First-principles data

Task: estimate the DFT-r2SCAN result for VFeMnO5 (C2/c, no. 15).
Answer: E_form -2.1 eV/atom

Q: What does r2SCAN+U give for CoSnF8 (C2) (remark: the magnetic order is undecided)?
A: The magnetic moment is 0.1 Bohr magnetons per atom.

Q: What does DFT-PBE give for Nb2CO (R-3m)?
A: The E_form is -1.2 eV/atom.

Task: estimate the r2SCAN+D4 result for H2S3Cl3F3 (P1).
Answer: volumetric mass density 2.08 g/cm3